Computed values

At the SevenNet-0 (machine-learned potential) level, Mg3HgS2Se2 (space group R3m) shows an elastic stiffness c44 of 13.03 GPa, a νH of 0.357, a longitudinal wave velocity of the polycrystalline aggregate of 4.152 km/s, an aggregate shear-wave velocity VS of 1.959 km/s and a Debye temperature ΘD from the average sound velocity of 221.5 K.
According to PET-OMat-S+D3(BJ) (machine-learned potential), Na5CuSb2 (space group R-3m) has an elastic stiffness c44 of 4.71 GPa and a νH of 0.320.
At the PET-OMAD-S (machine-learned potential) level, Sr2AuO2Cl (space group R-3m) shows an elastic stiffness c44 of 13.08 GPa, a νH of 0.358, a longitudinal wave velocity of the polycrystalline aggregate of 3.655 km/s, an aggregate shear-wave velocity VS of 1.718 km/s and a Debye temperature ΘD from the average sound velocity of 206.6 K.
According to MACE-MPA-0 (machine-learned potential), Mg4IrAgGe2 (space group P-6m2) has an elastic stiffness c44 of 32.92 GPa, a νH of 0.303, a longitudinal wave velocity of the polycrystalline aggregate of 4.380 km/s, an aggregate shear-wave velocity VS of 2.329 km/s and a Debye temperature ΘD from the average sound velocity of 292.7 K.
According to PET-OMAD-S (machine-learned potential), HgP2 (space group I4_122) has an elastic stiffness c44 of 30.51 GPa and a νH of 0.288.
According to PBEsol, PdS (palladium monosulfide) (space group P4_2/mmc) has an elastic stiffness c44 of 13.04 GPa, a highest Γ-point phonon frequency of the simulation cell of 415.9 cm⁻¹, a νH of 0.417, a longitudinal wave velocity of the polycrystalline aggregate of 4.774 km/s, an aggregate shear-wave velocity VS of 1.802 km/s and a Debye temperature ΘD from the average sound velocity of 230.6 K.
At the PBEsol level, Ga4SnSb2Se (space group I-42m) shows an elastic stiffness c44 of 35.00 GPa, a νH of 0.262, a longitudinal wave velocity of the polycrystalline aggregate of 3.992 km/s, an aggregate shear-wave velocity VS of 2.267 km/s and a Debye temperature ΘD from the average sound velocity of 248.3 K.
At the PET-MAD-S 1.6 (machine-learned potential) level, TaNbTi2C3 (space group R3m) (remark: doubtful: the cell is unstable against strain in DFT) shows an elastic stiffness c44 of 12.10 GPa and a νH of 0.381.
According to PET-MAD-S 1.6 (machine-learned potential), In2GeS (space group I-42d) has an elastic stiffness c44 of 26.91 GPa and a νH of 0.345.
According to rVV10, Rh3P3I5F (space group P31m) has an elastic stiffness c44 of 6.84 GPa and a νH of 0.323.
At the PET-OMat-S+D3(BJ) (machine-learned potential) level, InGa5P5As (space group P3m1) shows an elastic stiffness c44 of 36.80 GPa, a νH of 0.263, an empirical-model Hv of 6.399 GPa, a longitudinal wave velocity of the polycrystalline aggregate of 5.435 km/s, an aggregate shear-wave velocity VS of 3.082 km/s and a Debye temperature ΘD from the average sound velocity of 366.9 K.
At the HISS level, PtZnSi4N4 (space group P4_2/mcm) shows an elastic stiffness c44 of -7.90 GPa.